DFT results

Nb2CN in C2/m, no. 12, -4.5% equibiaxial strain in (001), other strain components zero; GGA-PBE; density of states within about 0.4 eV of the Fermi level 0.388 states/eV per atom; energy relative to the unstrained cell 117.2 meV/atom; mean in-plane stress, positive in tension -42.34 GPa
quartz (SiO2) in P3221, no. 154, +3.6% equibiaxial strain in (0001), other strain components zero; r²SCAN+D4 (remark: doubtful); hole mass (harmonic mean over directions) 3.401 m_e